LiCoPd2Be14 (space group P3m1, no. 156)
functional: DFT (r2SCAN)
volume per atom: 9 A^3/atom

Rb8In27Sb19 (space group R3m, no. 160)
functional: r2SCAN with spin-orbit coupling
Rashba character of the spin texture around the conduction band minimum in r²SCAN: 0.00 %
valley splitting energy at the top of the valence band with the r2SCAN meta-GGA: 0.000 meV

TiWO5 (space group P4/n, no. 85)
functional: r2SCAN+U
static dielectric constant: 10

Mo3O6F2 (space group P2/m, no. 10), without spin polarization
functional: DFT (r2SCAN)
density ρ: 4.67 g/cm³
cohesive energy (E_coh): 5.41 eV per atom
electronic density of states at the Fermi level N(EF): 0.289 per eV per atom